Computed values

DFT-HSE06 run on hexagonal PtSn, +3.6% shear strain between [11-20] and [1-100] finished: density of states within about 0.2 eV of the Fermi energy = 0.296 states/eV per atom, average electron speed at the Fermi level = 12.32 10⁵ m/s
PET-OMat-S (machine-learned potential) run on BaMgAg2V2O8 (#147) finished: average volume per atom = 14.2 Å³ per atom